Simulation summary

We ran HSE06, of the electrons alone, at long wavelengths on rhombohedral zinc germanate and found that its birefringence is 0.032 and its refractive index is 1.745. Measurements on it find a refractive index of 1.802 (hexagonal, at 589 nm, along c).
When CaSb<sub>2</sub>Te<sub>4</sub> in No. 166 is calculated with r2SCAN+rVV10, the formation energy is -0.6 eV per atom.
When the AlNb<sub>6</sub>Sb (211) surface in No. 200 is calculated with r2SCAN, the work function is 3.8 eV.
We ran r2SCAN on CoFe<sub>6</sub>Si in No. 166 and found that its formation energy is -0.2 eV per atom.
When ordered Mg<sub>0.5</sub>Zn<sub>0.5</sub>O in No. 156 (temperature: 300, mass of: Mg, mass: 65.4) is calculated with Boltzmann equation in r2SCAN, with Mg's mass set to 65.4, the share of the lattice thermal conductivity that is tunnelling between modes at 300 K by the Boltzmann equation in r2SCAN, with one element's mass changed is 0.18 %, the share of the heat-carrying phonons' scattering that is by four-phonon collisions at 300 K by the Boltzmann equation in r2SCAN, with one element's mass changed is 7.9 %, the free path beyond which half of the heat is carried at 300 K by the Boltzmann equation in r2SCAN, with one element's mass changed is 106.2 nm, the lattice thermal conductivity along a at 300 K by the Boltzmann equation in r2SCAN, with one element's mass changed is 50.77 W/(m K), the lattice thermal conductivity along b at 300 K by the Boltzmann equation in r2SCAN, with one element's mass changed is 50.77 W/(m K) and the lattice thermal conductivity along c at 300 K by the Boltzmann equation in r2SCAN, with one element's mass changed is 46.64 W/(m K).
We ran r2SCAN+rVV10 on forsterite (magnesium orthosilicate) and found that its formation energy is -3.1 eV per atom. Measurements on it find a formation enthalpy of -2170.4 kJ/mol (forsterite, 298.15 K).
We ran r2SCAN on Al<sub>5</sub>As<sub>3</sub>S<sub>3</sub> in No. 8 (temperature: 300, grain: 20) and found that its lattice thermal conductivity in its best direction at 300 K by the Boltzmann equation in r2SCAN is 22.60 W/(m K), its mean lattice thermal conductivity with one isotope of each element at 300 K by the Boltzmann equation in r2SCAN is 20.69 W/(m K), its share of the heat-carrying phonons' scattering that is by four-phonon collisions at 300 K by the Boltzmann equation in r2SCAN is 6.4 %, its free path beyond which half of the heat is carried at 300 K by the Boltzmann equation in r2SCAN is 221.4 nm, its lattice thermal conductivity along a at 300 K by the Boltzmann equation in r2SCAN is 21.90 W/(m K) and its lattice thermal conductivity along b at 300 K by the Boltzmann equation in r2SCAN is 18.19 W/(m K).
We ran r2SCAN+rVV10 on the Cu<sub>3</sub>InTe<sub>4</sub> (102) surface in No. 115 and found that its surface energy is 0.4 J/m².